[DFT (PBE)] Ba2OI2 (Ibam), Te replacing I (Te_I), 25% Te-doped: lattice parameter along the a axis = 7.783 Å, lattice parameter b = 13.99 Å, c-axis lattice parameter = 6.806 Å, ⟨dNN⟩ (dopant site, 10-fold coordination) = 3.867 Å, relative change in mean atomic volume = -0.234 %
[DFT (PBEsol)] TiGeO4(100) surface (Cmmm), thickness t = 12.8 Å: calculated E_gap = 1.58 eV